crystal & space group & system & method & near-Fermi-level density of states (DOS, window half-width ≈ 0.4 eV) [states/eV per atom] \\
\hline
Zr3Ta3NiGe2 & P-62m & - & LDA & 0.643 \\
hexagonal Hf3 Sc1 Zr2 & P6̄2m & neutral Zr on the Sc site, 48-atom simulation cell & r²SCAN+D3(BJ)-ATM & 0.785 \\
tetragonal Mo1 Nb5 Ti2 & I4/mmm & W-for-Nb substitution (14-fold site), 1 out of 20 & PBEsol & 1.406 \\
CoAl4 & I4/mmm & - & PBEsol & 0.437 \\